First-principles data

r²SCAN predicts that a molybdenum interstitial (Mo_i) in tetragonal TiPbO3 in P4mm, tetragonal (remark: the spin is unsure; a lower state may be missing) has a m_loc(Mo), q = +1, PAW-sphere projection of 2.22 μ_B and a m_loc(Mo), q = 0, PAW-sphere projection of 1.64 μ_B.